Relaxed structures from a DFT study of Si at the Σ17 (530)[001] symmetric tilt grain boundary in bcc W

They can include metastable forms and reference structures, such as a clean host or a free molecule. Learned potentials proposed many of the starting structures, and made any amorphous part.

A slab (SiW143), relaxed in r2SCAN with the first 24 atoms held:
144
Lattice="9.507 0 0 4.7535 9.2391 0 0 0 38.44" pbc="T T F"
W 2.661 2.336 17.251
W 5.83 2.336 17.251
W 8.999 2.336 17.251
W 1.019 0.169 17.602
W 4.188 0.169 17.602
W 7.357 0.169 17.602
W 4.591 7.15 18.475
W 7.76 7.15 18.475
W 10.929 7.15 18.475
W 3.037 4.914 18.672
W 6.206 4.914 18.672
W 9.375 4.914 18.672
W 2.245 0.295 19.765
W 5.414 0.295 19.765
W 8.583 0.295 19.765
W 3.799 2.53 19.961
W 6.968 2.53 19.961
W 10.137 2.53 19.961
W 4.98 4.788 20.835
W 8.149 4.788 20.835
W 11.318 4.788 20.835
W 6.623 6.956 21.186
W 9.792 6.956 21.186
W 12.961 6.956 21.186
W 5.917 8.73 6.493
W 9.086 8.729 6.493
W 12.255 8.729 6.493
W 4.33 6.714 6.923
W 7.499 6.714 6.923
W 10.668 6.714 6.923
W 2.744 4.537 7.465
W 5.913 4.537 7.465
W 9.082 4.537 7.465
W 4.328 2.369 7.945
W 7.497 2.369 7.945
W 10.666 2.369 7.945
W 2.745 0.179 8.448
W 5.914 0.179 8.448
W 9.083 0.179 8.448
W 5.918 7.216 9.056
W 9.087 7.216 9.056
W 12.256 7.216 9.056
W 4.333 5.046 9.564
W 7.502 5.046 9.565
W 10.671 5.046 9.565
W 2.749 2.865 10.089
W 5.918 2.865 10.089
W 9.087 2.865 10.089
W 1.16 0.701 10.65
W 4.329 0.701 10.65
W 7.498 0.701 10.65
W 4.333 7.775 11.204
W 7.502 7.775 11.204
W 10.671 7.775 11.204
W 5.92 5.594 11.752
W 9.089 5.594 11.752
W 12.258 5.594 11.752
W 4.335 3.423 12.266
W 7.505 3.423 12.266
W 10.673 3.423 12.267
W 2.748 1.259 12.831
W 5.917 1.259 12.831
W 9.086 1.259 12.831
W 5.918 8.316 13.364
W 9.087 8.316 13.364
W 12.256 8.316 13.364
W 4.342 6.148 13.919
W 7.511 6.148 13.919
W 10.68 6.148 13.919
W 2.758 3.968 14.444
W 5.927 3.968 14.444
W 9.096 3.968 14.444
W 1.145 1.806 14.996
W 4.314 1.806 14.996
W 7.482 1.806 14.996
W 7.479 8.846 15.523
W 10.648 8.846 15.523
W 13.817 8.846 15.523
W 5.979 6.701 16.122
W 9.148 6.701 16.122
W 12.318 6.701 16.122
W 4.414 4.498 16.567
W 7.582 4.498 16.567
W 10.752 4.498 16.567
W 5.207 9.117 21.869
W 8.375 9.117 21.869
W 11.544 9.117 21.869
W 2.019 2.08 22.314
W 5.187 2.08 22.316
W 8.357 2.08 22.315
W 3.518 4.227 22.914
W 6.687 4.224 22.913
W 9.856 4.227 22.915
W 5.107 6.426 23.44
W 8.274 6.425 23.439
W 11.444 6.426 23.441
W 6.72 8.591 23.994
W 9.888 8.587 23.992
W 13.058 8.587 23.993
W 3.55 1.528 24.517
W 6.719 1.527 24.519
W 9.889 1.528 24.516
W 1.957 3.695 25.072
W 5.125 3.696 25.073
W 8.295 3.696 25.072
W 3.54 5.877 25.607
W 6.709 5.879 25.599
W 9.878 5.879 25.608
W 5.128 8.043 26.167
W 8.298 8.04 26.164
W 11.466 8.043 26.168
W 1.959 0.981 26.7
W 5.13 0.975 26.685
W 8.297 0.975 26.686
W 3.541 3.153 27.234
W 6.71 3.155 27.235
W 9.88 3.154 27.232
W 5.124 5.319 27.78
W 8.29 5.318 27.782
W 11.46 5.319 27.78
W 6.711 7.482 28.345
W 13.046 7.488 28.349
W 9.883 7.492 28.35
W 0.373 0.427 28.868
W 3.544 0.428 28.867
W 6.712 0.419 28.875
W 1.954 2.627 29.417
W 5.126 2.587 29.386
W 8.293 2.588 29.389
W 3.559 4.813 29.964
W 6.707 4.79 29.998
W 9.858 4.815 29.961
W 5.136 7.006 30.492
W 8.284 6.999 30.486
W 11.462 6.962 30.49
W 6.706 9.141 30.965
W 9.875 9.14 30.982
W 13.044 9.138 30.981
W 3.558 2.054 31.485
W 6.709 2.091 31.506
W 9.855 2.059 31.487
Si 11.463 4.05 31.851
W 5.152 4.115 31.944
W 8.258 4.122 31.944
